{"formula": "Ba2TiSnO6", "sg": "Fm-3m", "xc": "r2SCAN meta-GGA", "max. NQR freq. (O) [MHz]": 1.29}
{"formula": "Rb2CaGeBr6", "sg": "Fm-3m", "xc": "r2SCAN+rVV10", "max. NQR freq. (Br) [MHz]": 62.1}